1. orthorhombic MgZnO2(100) surface (Pna21), slab thickness = 8.5 Å: BEEF-vdW (remark: doubtful: it includes the strain energy of another functional's geometry) surface energy 1.22 J/m²
2. BaAg2Bi2 (P4/nmm), (100) surface, 9.9 Å film: r²SCAN+SOC (remark: doubtful: it includes the strain energy of another functional's geometry) surface energy 0.53 J/m²